DFT results

Compound & Symmetry & Theory & Formation energy per atom [eV atom⁻¹] & experimental value \\
\hline
nickel fluoride (NiF3) & R-3, No. 148 & hybrid DFT (HSE06) & -1.90 & - \\
Cu2S & Fm-3m & r2SCAN+rVV10 & -0.13 & Cu2S (orthorhombic): formation enthalpy = -79.5 kJ/mol (298 K) \\
Bi2Sb2Te3 & R-3m, No. 166 & r2SCAN+D4 & -0.18 & - \\
FeRuO3F2 & Cc, No. 9 & DFT (r2SCAN) & -1.68 & - \\
PrOs4B4 & P42/nmc & DFT (PBE) & -0.22 & - \\
Sr2Pt3O8 & R-3m & DFT (r2SCAN) & -1.49 & - \\
BaCo3V2O8(OH)2 & R-3m, No. 166 & r2SCAN+U & -2.02 & - \\
LiVMoCl6 & Fdd2 & DFT (PBE) & -1.20 & - \\
sodium technetium oxide (Na2TcO4) & Fd-3m, No. 227 & DFT (r2SCAN) & -1.79 & - \\
rubidium silver tantalum sulfide (Rb2AgTaS4) & Fddd, No. 70 & r2SCANh & -1.25 & - \\
potassium palladium sulfide (K2PdS2) & Immm, No. 71 & optB86b-vdW & -1.00 & - \\
CoO(OH) & P2_1/c, No. 14 & r2SCAN+U+rVV10 & -1.16 & - \\